First-principles data

crystal, symmetry, method, result
LaS4ScY2, P2/m, DFT-r2SCAN, partial DOS of La 5d states at E_F per eV and La atom 0.70; partial DOS of La 4f states at E_F per eV and La atom 0.22; partial DOS of Y 4d states at E_F per eV and Y atom 0.71; partial DOS of Sc 3d states at E_F per eV and Sc atom 1.22; partial DOS of S 3p states at E_F per eV and S atom 0.073
GaSnTi4, C2/m, DFT-r2SCAN, partial DOS of Ti 3d states at E_F per eV and Ti atom 0.75; partial DOS of Ga 4s states at E_F per eV and Ga atom 0.008; partial DOS of Ga 4p states at E_F per eV and Ga atom 0.18; partial DOS of Sn 5s states at E_F per eV and Sn atom 0.011; partial DOS of Sn 5p states at E_F per eV and Sn atom 0.082
AgAuBa5, P2_1/m, DFT-r2SCAN, partial DOS of Ba 5d states at E_F per eV and Ba atom 0.96; partial DOS of Ag 4d states at E_F per eV and Ag atom 0.027; partial DOS of Au 5d states at E_F per eV and Au atom 0.036
Ga2LaNiPt, P4/nmm, DFT-r2SCAN, partial DOS of La 5d states at E_F per eV and La atom 0.74; partial DOS of La 4f states at E_F per eV and La atom 0.081; partial DOS of Ni 3d states at E_F per eV and Ni atom 0.51; partial DOS of Pt 5d states at E_F per eV and Pt atom 0.22; partial DOS of Ga 4s states at E_F per eV and Ga atom 0.039; partial DOS of Ga 4p states at E_F per eV and Ga atom 0.51
Co2Ga4NiY, R-3m, DFT-r2SCAN, partial DOS of Y 4d states at E_F per eV and Y atom 0.49; partial DOS of Co 3d states at E_F per eV and Co atom 0.60; partial DOS of Ni 3d states at E_F per eV and Ni atom 0.26; partial DOS of Ga 4s states at E_F per eV and Ga atom 0.017; partial DOS of Ga 4p states at E_F per eV and Ga atom 0.18
Ga2IrLaRh, P4/nmm, DFT-r2SCAN, partial DOS of La 5d states at E_F per eV and La atom 0.48; partial DOS of La 4f states at E_F per eV and La atom 0.075; partial DOS of Rh 4d states at E_F per eV and Rh atom 0.20; partial DOS of Ir 5d states at E_F per eV and Ir atom 0.51; partial DOS of Ga 4s states at E_F per eV and Ga atom 0.053; partial DOS of Ga 4p states at E_F per eV and Ga atom 0.34
Fe2Si, P-62m, DFT-r2SCAN, partial DOS of Fe 3d states at E_F per eV and Fe atom 0.55; partial DOS of Si 3p states at E_F per eV and Si atom 0.095
CoInMg2, Cmcm, DFT-r2SCAN, partial DOS of Co 3d states at E_F per eV and Co atom 0.76; partial DOS of In 5s states at E_F per eV and In atom 0.029; partial DOS of In 5p states at E_F per eV and In atom 0.44
La3Pt8Au, R3m, DFT-r2SCAN, partial DOS of La 5d states at E_F per eV and La atom 0.45; partial DOS of La 4f states at E_F per eV and La atom 0.056; partial DOS of Pt 5d states at E_F per eV and Pt atom 0.42; partial DOS of Au 5d states at E_F per eV and Au atom 0.054
FeMnRuV, F-43m, DFT-r2SCAN, partial DOS of V 3d states at E_F per eV and V atom 0.83; partial DOS of Mn 3d states at E_F per eV and Mn atom 0.66; partial DOS of Fe 3d states at E_F per eV and Fe atom 1.06; partial DOS of Ru 4d states at E_F per eV and Ru atom 0.73
FeGaRu2, Fm-3m, DFT-r2SCAN, partial DOS of Ru 4d states at E_F per eV and Ru atom 1.01; partial DOS of Fe 3d states at E_F per eV and Fe atom 0.33; partial DOS of Ga 4s states at E_F per eV and Ga atom 0.030; partial DOS of Ga 4p states at E_F per eV and Ga atom 0.11
Sr2Cu2Sn3, Cmcm, DFT-r2SCAN, partial DOS of Sr 4d states at E_F per eV and Sr atom 0.40; partial DOS of Cu 3d states at E_F per eV and Cu atom 0.13; partial DOS of Sn 5s states at E_F per eV and Sn atom 0.021; partial DOS of Sn 5p states at E_F per eV and Sn atom 0.46
Co2Fe8Ni, C2/m, DFT-r2SCAN, partial DOS of Fe 3d states at E_F per eV and Fe atom 0.36; partial DOS of Co 3d states at E_F per eV and Co atom 0.27; partial DOS of Ni 3d states at E_F per eV and Ni atom 0.80
Ga6LaSc2, P6/mmm, DFT-r2SCAN, partial DOS of La 5d states at E_F per eV and La atom 0.71; partial DOS of La 4f states at E_F per eV and La atom 0.062; partial DOS of Sc 3d states at E_F per eV and Sc atom 0.91; partial DOS of Ga 4s states at E_F per eV and Ga atom 0.014; partial DOS of Ga 4p states at E_F per eV and Ga atom 0.17
GdPdZn, P-62m, DFT-r2SCAN, partial DOS of Gd 5d states at E_F per eV and Gd atom 1.02; partial DOS of Gd 4f states at E_F per eV and Gd atom 0.060; partial DOS of Pd 4d states at E_F per eV and Pd atom 0.14; partial DOS of Zn 3d states at E_F per eV and Zn atom 0.007
TiSnTe2, R-3m, r2SCAN+rVV10, partial DOS of Ti 3d states at E_F per eV and Ti atom 1.34; partial DOS of Sn 5s states at E_F per eV and Sn atom 0.063; partial DOS of Sn 5p states at E_F per eV and Sn atom 0.49; partial DOS of Te 5s states at E_F per eV and Te atom 0.009; partial DOS of Te 5p states at E_F per eV and Te atom 0.16
Ag2Au5Ga, Pbam, DFT-r2SCAN, partial DOS of Ag 4d states at E_F per eV and Ag atom 0.051; partial DOS of Au 5d states at E_F per eV and Au atom 0.083; partial DOS of Ga 4s states at E_F per eV and Ga atom 0.13; partial DOS of Ga 4p states at E_F per eV and Ga atom 0.44
copper indium ditelluride, Pmn2_1, r2SCAN+rVV10, partial DOS of Cu 3d states at E_F per eV and Cu atom 0.008; partial DOS of In 5s states at E_F per eV and In atom 0.00; partial DOS of In 5p states at E_F per eV and In atom 0.00; partial DOS of Te 5s states at E_F per eV and Te atom 0.00; partial DOS of Te 5p states at E_F per eV and Te atom 0.008
Pd4S, P-421c, DFT-r2SCAN, partial DOS of Pd 4d states at E_F per eV and Pd atom 0.45; partial DOS of S 3p states at E_F per eV and S atom 0.39
BPd6SiSr2, R-3m, DFT-r2SCAN, partial DOS of Sr 4d states at E_F per eV and Sr atom 0.24; partial DOS of Pd 4d states at E_F per eV and Pd atom 0.19; partial DOS of Si 3p states at E_F per eV and Si atom 0.57; partial DOS of B 2p states at E_F per eV and B atom 0.61
AlCaPt2, P6_3/mmc, DFT-r2SCAN, partial DOS of Ca 3d states at E_F per eV and Ca atom 0.23; partial DOS of Pt 5d states at E_F per eV and Pt atom 0.17; partial DOS of Al 3p states at E_F per eV and Al atom 0.37
FeSc2, I4/mmm, DFT-r2SCAN, partial DOS of Sc 3d states at E_F per eV and Sc atom 0.21; partial DOS of Fe 3d states at E_F per eV and Fe atom 0.14
ordered Hf0.5Ti1.5CSb, P3m1, DFT-r2SCAN, partial DOS of Hf 5d states at E_F per eV and Hf atom 0.50; partial DOS of Ti 3d states at E_F per eV and Ti atom 1.02; partial DOS of C 2p states at E_F per eV and C atom 0.082; partial DOS of Sb 5s states at E_F per eV and Sb atom 0.025; partial DOS of Sb 5p states at E_F per eV and Sb atom 0.54
C3ScTa2, Immm, DFT-r2SCAN, partial DOS of Sc 3d states at E_F per eV and Sc atom 0.17; partial DOS of Ta 5d states at E_F per eV and Ta atom 0.36; partial DOS of C 2p states at E_F per eV and C atom 0.15
Al2MnNi9, P4/mmm, DFT-r2SCAN, partial DOS of Mn 3d states at E_F per eV and Mn atom 0.38; partial DOS of Ni 3d states at E_F per eV and Ni atom 0.54; partial DOS of Al 3p states at E_F per eV and Al atom 0.16
Pd2RhY6, P2_1/c, DFT-r2SCAN, partial DOS of Y 4d states at E_F per eV and Y atom 0.89; partial DOS of Rh 4d states at E_F per eV and Rh atom 0.17; partial DOS of Pd 4d states at E_F per eV and Pd atom 0.092
BPt5Y2, Cm, DFT-r2SCAN, partial DOS of Y 4d states at E_F per eV and Y atom 0.21; partial DOS of Pt 5d states at E_F per eV and Pt atom 0.12; partial DOS of B 2p states at E_F per eV and B atom 0.18
InNb3, Cmcm, DFT-r2SCAN, partial DOS of Nb 4d states at E_F per eV and Nb atom 0.63; partial DOS of In 5s states at E_F per eV and In atom 0.019; partial DOS of In 5p states at E_F per eV and In atom 0.22
C3Cr4Mn2Zn3, C2/c, DFT-r2SCAN, partial DOS of Cr 3d states at E_F per eV and Cr atom 0.87; partial DOS of Mn 3d states at E_F per eV and Mn atom 0.33; partial DOS of Zn 3d states at E_F per eV and Zn atom 0.012; partial DOS of C 2p states at E_F per eV and C atom 0.13
SrMgAu2, Pnma, DFT-r2SCAN, partial DOS of Sr 4d states at E_F per eV and Sr atom 0.53; partial DOS of Au 5d states at E_F per eV and Au atom 0.046
CaGe4Mn4Y, P4/mmm, DFT-r2SCAN, partial DOS of Ca 3d states at E_F per eV and Ca atom 0.10; partial DOS of Y 4d states at E_F per eV and Y atom 0.31; partial DOS of Mn 3d states at E_F per eV and Mn atom 0.38; partial DOS of Ge 4s states at E_F per eV and Ge atom 0.013; partial DOS of Ge 4p states at E_F per eV and Ge atom 0.15
AlAu2Sr2, C2/c, DFT-r2SCAN, partial DOS of Sr 4d states at E_F per eV and Sr atom 0.60; partial DOS of Au 5d states at E_F per eV and Au atom 0.093; partial DOS of Al 3p states at E_F per eV and Al atom 0.92